Q: What does r2SCAN with HSE06 band edges give for a Tl contact on In2AsP(001) (remark: this method failed a lab check: a barrier's change between two contacts on one III–V crystal; this method failed a lab check: a barrier's change between two nitrides or other such compounds on Si or Ge)?
A: The n-type SBH is 0.138 eV and the p-type SBH is 0.613 eV.